At the r2SCAN level, Mg solute at the Σ7(0001) twist GB in hcp Ru (substituted for Ru, areal solute concentration 2.26 atoms/nm²) shows a min. Mg-Ru interatomic distance, d_min of 2.60 Å, a net Bader charge of the Mg solute atom of 1.59 e and a change in grain boundary normal expansion with respect to the clean boundary of 0.04 Å.